Within r2SCAN-D4//PBE0-D3(BJ), the gas-phase reaction Ir(EtCp)(C2H4)2 → Ir(EtCp)(C2H4) + C2H4 (remark: not checked against measurements) is found to have a bond dissociation enthalpy at 298 K of 204.5 kJ/mol.
the gas-phase reaction SiCl4(PH3) → SiCl4 + PH3 was studied in CCSD(T)//PBE0-D3(BJ) (remark: not checked against measurements; a ligand is only loosely held), where its bond dissociation enthalpy at 298 K equals 1.9 kJ/mol.
Within CCSD(T)//PBE0-D3(BJ), the gas-phase reaction ZrCl4 → ZrCl3 + Cl (remark: not checked against measurements) is found to have a bond dissociation enthalpy at 298 K of 469.7 kJ/mol.
Within ωB97M-V//PBE0-D3(BJ), the gas-phase reaction HfFCl3 → HfFCl2 + Cl (remark: not checked against measurements) is found to have a bond dissociation enthalpy at 298 K of 506.3 kJ/mol, a Gibbs energy of reaction at 298 K and 1 bar of 464 kJ/mol, a Gibbs energy of reaction at 500 K and 1 bar of 435 kJ/mol and a Gibbs energy of reaction at 700 K and 1 bar of 407 kJ/mol.
the gas-phase reaction AlH2(nPr) → AlH2 + nPr was studied in ωB97M(2)//PBE0-D3(BJ) (remark: not checked against measurements), where its bond dissociation enthalpy at 298 K equals 329.2 kJ/mol.
the gas-phase reaction Rh(MeCp)(C2H4)2 → Rh(C2H4)2 + MeCp was studied in CCSD(T)//PBE0-D3(BJ) (remark: not checked against measurements), where its bond dissociation enthalpy at 298 K equals 366.5 kJ/mol.
the gas-phase reaction MnBr3 → MnBr2 + Br was studied in ωB97M(2)//PBE0-D3(BJ), where its bond dissociation enthalpy at 298 K equals 116.1 kJ/mol.
Within ωB97M-V//PBE0-D3(BJ), the gas-phase reaction VI → V + I (remark: a ground state's spin is unsure) is found to have a bond dissociation enthalpy at 298 K of 279.3 kJ/mol, a Gibbs energy of reaction at 298 K and 1 bar of 253 kJ/mol, a Gibbs energy of reaction at 500 K and 1 bar of 234 kJ/mol and a Gibbs energy of reaction at 700 K and 1 bar of 215 kJ/mol.